The recoil ejection of H2O from the surface of SiO₂(101) (α-cristobalite) with 4.9 single silanols/nm², post-modified with 1.2 HCl/nm² (kick along the outward normal to the group H2O as a whole, which has 1 O-Si bond to the surface and whose O lies 1.40 Å below the highest atom, 1.63 nm² cell at 0 K) was studied in r2SCAN molecular dynamics (remark: not checked against measurements), where its estimated final outward KE of escaped H₂O following a recoil of 7.674 eV equals 0.56 eV and its estimated final outward KE of escaped H₂O following a recoil of 9.011 eV equals 1.95 eV.

Sn on Hf's site next to Y on Hf's site in monoclinic HfO2 [P21/c] (charge +1, spin 1, about C1 symmetry, nucleus: O with 2 Hf at 2.11 to 2.20 Å and 1 Y at 2.25 Å, with the most spin) was studied in r2SCAN on HSE06 geometries, where its ¹⁷O quadrupole coupling constant equals -11.1 MHz and its N↑ − N↓ in the atom's Voronoi cell equals 0.631 electrons.

An O atom (bonded to 2 In and 2 Zn; 3.42 Å from the defect) at an O vacancy with one H 3.3 Å away (charge -1; as H on metal; the missing O was bonded to 2 In and 2 Zn; the metals nearest to the vacant site are In at 1.6 Å, Zn at 1.8 Å, Zn at 2.0 Å, Zn at 2.3 Å and Zn at 3.6 Å) in amorphous phase of In-Ga-Zn-O with 5:1:6 cation stoichiometry was studied in LAK on r2SCAN geometries (remark: such values missed their lab check; a learned potential made the glass; it may ionize in a larger cell; metals trap two of the electrons, and in HSE06 such forms are almost never as stable as charge +1), where its ¹⁷O C_Q equals 1.10 MHz.

An ordered monolayer of the phosphonic acid C11H25O3P (R-PO(OH)2 → RPO3H* + ½ H2, R = undecyl) on Ag(111) (clean surface) (4.63 molecules per nm², 1 per cell) was studied in rev-vdW-DF2 (remark: not checked against measurements), where its average reaction energy per adsorbate (uncoated surface and gas as reference, negative = favourable) equals -1.88 eV, its reaction energy per unit area relative to the uncoated surface and gas-phase molecules (negative = favorable) equals -8.7 eV/nm² and its bare-surface work function Φ_0 equals 4.77 eV.

Si on N's site next to Ti on Si's site in β-Si3N4 [P63/m] (charge +3, spin 1, on the N site with 3 Si at a mean 1.74 Å, about Cs symmetry, nucleus: Si with 4 N at 1.70 to 1.79 Å, 3.13 Å from the atom with the most spin, mean of 2 alike) was studied in r2SCAN on HSE06 geometries, where its N↑ − N↓ in the atom's Voronoi cell equals 0.004 electrons.

Within rev-vdW-DF2, solid Ga2(C6H15OSi)4H2 (C6H15OSi has SMILES CC(C)(C)[Si](C)(C)[O-]) (molecular crystal, space group Pbcn, 4 formula units per primitive cell, hypothetical packing copied from the Al analogue) is found to have a mean Ga-O bond length of 1.896 Å, a min. intermol. C-C dist. of 3.43 Å, a shortest non-bonded C...H distance between molecules of 2.88 Å and a min. intermol. H-H dist. of 2.33 Å.

The band of the antisymmetric deformation of CH3 bonded to Ru and Si (the lower in wavenumber of 2 such; 2 modes per cell) at the reacting site after the step SiHMe3 → SiMe3* + H* on bare Ru(0001) (1.0 nm² cell) was studied in DFT-PBEsol (remark: such values missed their lab check in r2SCAN+rVV10; the product may have lower forms), where its mean harmonic wavenumber weighted by IR intensity equals 1224 cm⁻¹.

Within harmonic transition-state theory on r2SCAN+rVV10//rev-vdW-DF2, CH₃OH* → CH₃O* + H* on Ir(211) at an hfac precoverage of 1.6 nm⁻² (1.82 nm² cell, hfac: hexafluoroacetylacetonate) (remark: the same calculation in rev-vdW-DF2 missed its lab check on clean surfaces' barriers; any barrier to entering the layer is left out) is found to have a log₁₀ of the reaction probability per gas-surface collision at 300 °C, without blocking by the layer of 0.0.